Simulation summary

formula  symmetry  case  theory  remark  result
monoclinic ordered HfSSe0.5Te0.5  Cm, no. 8  [010], [100] shear strain component = +1.5%  r2SCAN+D3(BJ)  doubtful: the cells may differ in a second way, such as a distortion that only some of them made, so their differences needn't come from the stated change  mean density of states in a window of roughly ±0.4 eV centred on EF 0.135 states/eV per atom; strain energy -0.201 meV atom⁻¹; shear stress component 0.171 GPa
rhombohedral SnAu4Sb  R3, no. 146  under 4 GPa  DFT-r2SCAN  -  ΔV/V0 -3.786 %
tetragonal BiAgO2  P4mm, no. 99  -  SevenNet-l3i5+D3(BJ) (machine-learned potential)  without LO-TO splitting  ω_max(Γ) 391 cm-1
spinel CdIn2O4  Fd-3m  -  DFT-PBEsol  -  electron band mass 0.14 mₑ
NbN  Fm-3m  at 1.5 GPa  DFT-PBEsol  without LO-TO splitting  ω_max(Γ) 414 cm-1
trigonal InAl2N3  P-3m1, no. 164  -  DFT-PBE  doubtful  mh* (harmonic average over directions) 0.780 mₑ
monoclinic Ga2Sc8YLaN12  C2/m, no. 12  -  DFT-r2SCAN  doubtful  mh* (harmonic average over directions) 0.490 mₑ
tetragonal MgSnO2  P4mm, no. 99  under 2 GPa  PBE+D3(BJ)  -  V/N 15.9 Å^3/atom